Simulation summary

Calculations on SrAl2ThO6 (R32, No. 155) with DFT (r2SCAN) yield a net spin moment of 0.00 μB/atom.